{"formula": "diffusion of the interstitial H along the Σ7 (321)[-111] symmetric tilt grain boundary in CsCl-type NiAl", "xc": "PBEsol", "remark": "not checked against measurements", "segregation energy from the same defect in bulk NiAl (negative if bound) [eV]": -0.51}